Calculated properties

compound, space group, method, result
rhombohedral calcium magnesium oxide (CaMgO2), No. 166, r2SCAN+U, theoretical band gap Eg 5.00 eV
zircon-type samarium chromate(V), -, r2SCAN, G 46 GPa; elastic modulus 123 GPa
cubic zirconium zinc oxide Zr3Zn3O, No. 227, PBEsol, magnetic moment per atom 0.00 μB/atom
tetragonal SrZnPF, No. 129, strained cells' stresses (r2SCAN), longitudinal elastic modulus (AMSET input) 117 GPa